Simulation summary

Q: What does r2SCAN give for KSrBi2O6 in I-42m?
A: The signed spin polarisation of the current (majority +, minority −) is 0.0 %, the minimum directional plasma frequency is 3.44 eV, the ω_p (maximum over directions) is 3.91 eV, the ρ_0λ is 35.6 10⁻¹⁶ Ω m², the best-axis ρλ product is 31.8 10⁻¹⁶ Ω m² and the ρ × λ (worst-case axis) is 37.9 10⁻¹⁶ Ω m².

Q: What does r2SCAN+rVV10 give for Cu2AgAu7AlO2 in P3m1?
A: The signed spin polarisation of the current (majority +, minority −) is 0.0 %, the √⟨v_F²⟩ is 10.65 10⁵ m/s, the minimum directional plasma frequency is 0.66 eV, the ρ_0λ is 13.2 10⁻¹⁶ Ω m², the best-axis ρλ product is 8.8 10⁻¹⁶ Ω m² and the ρ × λ (worst-case axis) is 913.7 10⁻¹⁶ Ω m².

Task: estimate the r2SCAN result for W2Re2Al11 in P-1.
Answer: signed spin polarisation of the current (majority +, minority −) 0.0 %, minimum directional plasma frequency 1.26 eV, ω_p (maximum over directions) 2.61 eV, ρ_0λ 59.0 10⁻¹⁶ Ω m², best-axis ρλ product 35.6 10⁻¹⁶ Ω m² and ρ × λ (worst-case axis) 104.0 10⁻¹⁶ Ω m²

Task: estimate the r2SCAN result for Y2MgGe2 in P4/mbm.
Answer: signed spin polarisation of the current (majority +, minority −) 0.0 %, minimum directional plasma frequency 2.29 eV, ω_p (maximum over directions) 3.18 eV, ρ_0λ 36.6 10⁻¹⁶ Ω m², best-axis ρλ product 24.9 10⁻¹⁶ Ω m² and ρ × λ (worst-case axis) 48.0 10⁻¹⁶ Ω m²

Task: estimate the r2SCAN+rVV10 result for La2H5 in I41/amd.
Answer: signed spin polarisation of the current (majority +, minority −) 0.0 %, √⟨v_F²⟩ 4.08 10⁵ m/s, minimum directional plasma frequency 1.88 eV, ρ_0λ 38.9 10⁻¹⁶ Ω m², best-axis ρλ product 27.3 10⁻¹⁶ Ω m² and ρ × λ (worst-case axis) 49.5 10⁻¹⁶ Ω m²

Task: estimate the r2SCAN result for YMn2PN in Cmcm.
Answer: signed spin polarisation of the current (majority +, minority −) 0.0 %, minimum directional plasma frequency 1.37 eV, ω_p (maximum over directions) 2.55 eV, ρ_0λ 26.5 10⁻¹⁶ Ω m², best-axis ρλ product 20.1 10⁻¹⁶ Ω m² and ρ × λ (worst-case axis) 70.8 10⁻¹⁶ Ω m²

Task: estimate the r2SCAN+rVV10 result for NdRu2Rh2B4 in P-4.
Answer: signed spin polarisation of the current (majority +, minority −) 0.0 %, √⟨v_F²⟩ 2.10 10⁵ m/s, minimum directional plasma frequency 1.28 eV, ρ_0λ 22.4 10⁻¹⁶ Ω m², best-axis ρλ product 10.5 10⁻¹⁶ Ω m² and ρ × λ (worst-case axis) 51.5 10⁻¹⁶ Ω m²

Task: estimate the r2SCAN result for Hf3Sb in I-4.
Answer: signed spin polarisation of the current (majority +, minority −) 0.0 %, minimum directional plasma frequency 1.17 eV, ω_p (maximum over directions) 1.88 eV, ρ_0λ 46.2 10⁻¹⁶ Ω m², best-axis ρλ product 29.8 10⁻¹⁶ Ω m² and ρ × λ (worst-case axis) 63.6 10⁻¹⁶ Ω m²

Q: What does r2SCAN give for PtTe in R-3m?
A: The signed spin polarisation of the current (majority +, minority −) is 0.0 %, the minimum directional plasma frequency is 5.18 eV, the ω_p (maximum over directions) is 6.83 eV, the ρ_0λ is 11.1 10⁻¹⁶ Ω m², the best-axis ρλ product is 9.7 10⁻¹⁶ Ω m² and the ρ × λ (worst-case axis) is 15.7 10⁻¹⁶ Ω m².

Task: estimate the r2SCAN result for Zr3In in Pm-3m.
Answer: signed spin polarisation of the current (majority +, minority −) 0.0 %, minimum directional plasma frequency 3.81 eV, ω_p (maximum over directions) 3.81 eV, ρ_0λ 14.8 10⁻¹⁶ Ω m², best-axis ρλ product 14.8 10⁻¹⁶ Ω m² and ρ × λ (worst-case axis) 14.8 10⁻¹⁶ Ω m²

Task: estimate the r2SCAN result for SrHgSi in Imma.
Answer: signed spin polarisation of the current (majority +, minority −) 0.0 %

Q: What does r2SCAN+rVV10 give for CaC2-type LuC2 in I4/mmm?
A: The signed spin polarisation of the current (majority +, minority −) is 0.0 %, the √⟨v_F²⟩ is 10.97 10⁵ m/s, the minimum directional plasma frequency is 6.96 eV, the ρ_0λ is 10.1 10⁻¹⁶ Ω m², the best-axis ρλ product is 8.2 10⁻¹⁶ Ω m² and the ρ × λ (worst-case axis) is 11.5 10⁻¹⁶ Ω m².

Q: What does r2SCAN give for Sc2Zr5Cd9 in P4/mmm?
A: The signed spin polarisation of the current (majority +, minority −) is 0.0 %, the minimum directional plasma frequency is 1.86 eV, the ω_p (maximum over directions) is 2.41 eV, the ρ_0λ is 28.6 10⁻¹⁶ Ω m², the best-axis ρλ product is 25.2 10⁻¹⁶ Ω m² and the ρ × λ (worst-case axis) is 38.9 10⁻¹⁶ Ω m².

Q: What does r2SCAN give for Ca4Ga3Te in Cmcm?
A: The signed spin polarisation of the current (majority +, minority −) is 0.0 %, the minimum directional plasma frequency is 0.85 eV, the ω_p (maximum over directions) is 3.39 eV, the ρ_0λ is 29.6 10⁻¹⁶ Ω m², the best-axis ρλ product is 21.1 10⁻¹⁶ Ω m² and the ρ × λ (worst-case axis) is 131.4 10⁻¹⁶ Ω m².

Task: estimate the r2SCAN result for Ti3Sn in Cmcm.
Answer: signed spin polarisation of the current (majority +, minority −) 0.0 %, minimum directional plasma frequency 1.31 eV, ω_p (maximum over directions) 2.33 eV, ρ_0λ 29.4 10⁻¹⁶ Ω m², best-axis ρλ product 19.1 10⁻¹⁶ Ω m² and ρ × λ (worst-case axis) 51.2 10⁻¹⁶ Ω m²

Q: What does PBE give for Fe8N in I4/mmm?
A: The signed spin polarisation of the current (majority +, minority −) is 14 % and the ω_p²(majority spin) − ω_p²(minority spin) is 1.9 eV².

Task: estimate the r2SCAN result for NaCu4As2 in R-3m.
Answer: signed spin polarisation of the current (majority +, minority −) 0.0 %, minimum directional plasma frequency 0.68 eV, ω_p (maximum over directions) 5.08 eV, ρ_0λ 19.3 10⁻¹⁶ Ω m², best-axis ρλ product 13.0 10⁻¹⁶ Ω m² and ρ × λ (worst-case axis) 512.2 10⁻¹⁶ Ω m²

Q: What does r2SCAN give for Fe2IrPt in I4/mmm?
A: The signed spin polarisation of the current (majority +, minority −) is 0.0 %, the minimum directional plasma frequency is 3.70 eV, the ω_p (maximum over directions) is 6.28 eV, the ρ_0λ is 11.1 10⁻¹⁶ Ω m², the best-axis ρλ product is 6.4 10⁻¹⁶ Ω m² and the ρ × λ (worst-case axis) is 17.7 10⁻¹⁶ Ω m².

Q: What does r2SCAN give for Pd2BeSi in Fm-3m?
A: The signed spin polarisation of the current (majority +, minority −) is 0.0 %, the minimum directional plasma frequency is 8.16 eV, the ω_p (maximum over directions) is 8.16 eV, the ρ_0λ is 7.5 10⁻¹⁶ Ω m², the best-axis ρλ product is 7.5 10⁻¹⁶ Ω m² and the ρ × λ (worst-case axis) is 7.5 10⁻¹⁶ Ω m².

Q: What does r2SCAN+rVV10 give for Hf3Ta3CoTe2 in P-62m?
A: The signed spin polarisation of the current (majority +, minority −) is 0.0 %, the √⟨v_F²⟩ is 2.60 10⁵ m/s, the minimum directional plasma frequency is 2.19 eV, the ρ_0λ is 19.1 10⁻¹⁶ Ω m², the best-axis ρλ product is 12.2 10⁻¹⁶ Ω m² and the ρ × λ (worst-case axis) is 26.6 10⁻¹⁶ Ω m².

Task: estimate the r2SCAN+rVV10 result for AuGe2SbTe4 in Cmmm.
Answer: signed spin polarisation of the current (majority +, minority −) 0.0 %

Task: estimate the r2SCAN+rVV10 result for CaGeN in P4/nmm.
Answer: signed spin polarisation of the current (majority +, minority −) 0.0 %

Task: estimate the r2SCAN+rVV10 result for NaW3O9 in Pmmm.
Answer: signed spin polarisation of the current (majority +, minority −) 0.0 %, √⟨v_F²⟩ 4.44 10⁵ m/s, minimum directional plasma frequency 2.46 eV, ρ_0λ 26.1 10⁻¹⁶ Ω m², best-axis ρλ product 20.4 10⁻¹⁶ Ω m² and ρ × λ (worst-case axis) 33.4 10⁻¹⁶ Ω m²

Q: What does r2SCAN+rVV10 give for Ti2CSb2 in R-3m?
A: The signed spin polarisation of the current (majority +, minority −) is 0.0 %, the √⟨v_F²⟩ is 6.65 10⁵ m/s, the minimum directional plasma frequency is 0.96 eV, the ρ_0λ is 15.4 10⁻¹⁶ Ω m², the best-axis ρλ product is 10.5 10⁻¹⁶ Ω m² and the ρ × λ (worst-case axis) is 210.4 10⁻¹⁶ Ω m².